| Formula | Space group | Case | Method | Remark | Result |
|---|---|---|---|---|---|
| TiWNiAl5 | P2 | - | PET-OMat-S (machine-learned potential) | - | volume 14.8 Å³/atom |
| MoTaS4 | P-6m2 | on the lattice of MoReS4 | DFT-LDA | - | density of states within about 0.2 eV of the Fermi level 0.405 states/eV per atom |
| In3GaP2Sb2 | Pm | - | r2SCAN meta-GGA | - | density of states within about 0.2 eV of the Fermi level 0.067 states/eV per atom |
| CrFe₂Ni₅ | I4/mmm, No. 139 | - | PBEsol+SOC | doubtful | density of states within about 0.2 eV of the Fermi level 0.913 states/eV per atom; largest spin moment on one atom 2.545 μB; largest orbital moment on one atom, in size 0.058 μB |